Calculated properties

When Ca2Al2O5 in Ima2 is calculated with DFT-r2SCAN, the shear modulus is 85 GPa and the Young's modulus is 217 GPa.

When Ni8PdS8 in Fm-3m is calculated with DFT-r2SCAN, the shear modulus is 27 GPa and the Young's modulus is 75 GPa.

We ran DFT-r2SCAN on CeThN2 in R-3m (no spin) and found that its shear modulus is 87.5 GPa and its Young's modulus is 223 GPa.

When CTGS in P321 is calculated with DFT-r2SCAN, the shear modulus is 41 GPa and the Young's modulus is 110 GPa.

When BaSr5O6 in C2/m is calculated with DFT-r2SCAN, the shear modulus is 54 GPa and the Young's modulus is 135 GPa.

When LiMgAuSn in F-43m is calculated with r2SCAN+rVV10, the shear modulus is 20.9 GPa and the Young's modulus is 57 GPa.

We ran DFT-r2SCAN on CaLaCuFeO6 in Pc and found that its shear modulus is 65 GPa and its Young's modulus is 173 GPa.

When Fe2NiSi in F-43m is calculated with DFT-r2SCAN, the shear modulus is 94 GPa and the Young's modulus is 246 GPa.

When Sr4Zn3Si in Pmm2 is calculated with DFT-r2SCAN, the shear modulus is 16 GPa and the Young's modulus is 40 GPa.

We ran DFT-r2SCAN on SrIn2P2 in P63/mmc and found that its shear modulus is 38 GPa and its Young's modulus is 93 GPa.

When RaSn in Cmcm is calculated with DFT-r2SCAN, the shear modulus is 16 GPa and the Young's modulus is 39 GPa.

We ran DFT-r2SCAN on zirconium nickel tin half-Heusler and found that its shear modulus is 81 GPa and its Young's modulus is 202 GPa. In the lab, it shows a shear modulus of 85 GPa (half-Heusler, isotropic polycrystal, printed as c44, RUS) and a Young's modulus of 214 GPa (half-Heusler, polycrystal, PECS sintered, RUS).

We ran DFT-r2SCAN on BeTe in F-43m and found that its shear modulus is 43 GPa and its Young's modulus is 103 GPa.

We ran DFT-r2SCAN on ScIr2O6 in P42/mnm and found that its shear modulus is 91 GPa and its Young's modulus is 243 GPa.

When Heusler Fe2VGa is calculated with DFT-r2SCAN, the shear modulus is 97 GPa and the Young's modulus is 242 GPa.

We ran DFT-r2SCAN on BiAl(BO3)2 in C2 and found that its shear modulus is 20 GPa and its Young's modulus is 50 GPa.